Crystal  System  Method  Remark  Core-level Hf 4f7/2 binding energy (from the vacuum level of the adsorbate-free surface, calibrated to one measured line) [eV]
fluorinated (001)-oriented m-HfO2 slab with 7.6 bridge-bonded F atoms per nm²  surface Hf atom (bonded to 4 O and 2 F, and to Cl of the adsorbate; 1.0 Å below the adsorbate-free surface's top heavy atom; Hf-O 2.02 to 2.24 Å, Hf-F 2.08 to 2.11 Å, Hf-adsorbate Cl 2.75 Å) beside intact adsorbed AlCl3, adsorption density 0.95 nm⁻²  PBEsol ΔSCF on r2SCAN+rVV10 geometries  its lab check passed, but had no case like this; one of several forms of this termination; the surface is metastable, as it has a lower form; its calibration, in a metal, may not carry over; less sure for a transition metal in a compound  22.74